First-principles data

wurtzite AlN with Y on 33.3% of the cation sites, (0001) film at -3% biaxial strain, one quasi-random Al32Y16N48 cell, single domain by GGA-PBEsol (remark: not checked against measurements) => piezoelectric constant e33 1.41 C/m², piezoelectric constant e31 -0.93 C/m², piezoelectric constant e15 -0.77 C/m², piezoelectric constant e31,f of a clamped film -1.63 C/m²
Al2O3(1-102) (α phase, clean surface), etch step HBr(g) → Br (on 1 Al) + H (on 1 O) (HBr splitting its H-Br bond, starting over Al and O), cell area 1.22 nm² by r2SCAN+rVV10 => highest occupied level of the slab (before the step, relative to vacuum) -6.57 eV, lowest unoccupied level of the slab (before the step, relative to vacuum) -1.81 eV, change in the cell's outward dipole (with the products adsorbed, from the surface before the step) -0.36 e Å
SiH2F2 on the Ni/Si-terminated NiSi(010) surface (b < a < c setting) by optB88-vdW//rev-vdW-DF2 (remark: the same calculation in rev-vdW-DF2 missed its lab check on binding energies) => harmonic free energy of adsorption at 10 Pa (200 °C) 0.51 eV, harmonic free energy of adsorption at 10 Pa (300 °C) 0.77 eV, harmonic free energy of adsorption at 10 Pa (400 °C) 1.02 eV
loss of one Br atom from adsorbed SiBrI to the surface, forming SiI* and Br*, on Si-terminated Mo3Si(110) by harmonic transition-state theory on rev-vdW-DF2 (remark: this method missed its lab check on barriers) => log10 of the forward rate constant in s⁻¹ (200 °C) 9.1, log10 of the forward rate constant in s⁻¹ (300 °C) 9.8, log10 of the forward rate constant in s⁻¹ (400 °C) 10.2, log10 of the backward rate constant in s⁻¹ (300 °C, per site at unit coverages) 9.8
Gd,Sc-codoped polar orthorhombic (Pca2_1) HfO2 with Gd on 3.12% and Sc on 3.12% of the cation sites and compensating vacancies on 1.56% of the O sites, fully relaxed at zero stress, one Hf30GdScO63 special quasirandom structure, uniform switching path that exchanges the polar and spacer layers by DFT-LDA (remark: not checked against measurements; the band's highest image may be no saddle; another path to the same state is lower) => switching barrier 139.7 meV per formula unit
amorphous InGaZnO_x (In/Ga/Zn molar ratio 1/1/4), O atom (bonded to 1 In and 3 Zn at 1.99 to 2.18 Å), sample 4, generated by quenching, no defect introduced by HSE06 on r2SCAN geometries (remark: such values missed their lab check; a learned potential made the glass) => quadrupole coupling C_Q of ¹⁷O -2.22 MHz
gas-phase reaction Cu(hfac)(C2H4) → Cu(hfac) + C2H4, hfac: hexafluoroacetylacetonato by a collision-limit estimate on ωB97M(2)//PBE0-D3(BJ) (remark: not checked against measurements) => log10 of an upper bound on the high-pressure rate constant in s⁻¹ (200 °C) -1.3, log10 of an upper bound on the high-pressure rate constant in s⁻¹ (300 °C) 2.1, log10 of an upper bound on the high-pressure rate constant in s⁻¹ (400 °C) 4.5
gas-phase reaction Pt(CH2CHCH2)2 → PtH(CH2CHCH2) + CH2CCH2 by optB88-vdW//PBE0-D3(BJ) (remark: not checked against measurements) => reaction enthalpy at 298 K 240.1 kJ/mol